First-principles data

r2SCAN predicts that the Mn_Cu–S_Cu defect pair in cubic copper (Cu) [Fm-3m] (supercell, N_sites = 108) has a Mn-S distance (in the most stable configuration found) of 2.50 Å.